TaMg2N3 (Cmc2_1) / r2SCAN meta-GGA / energy relative to the C2/c phase: 51.45 meV/atom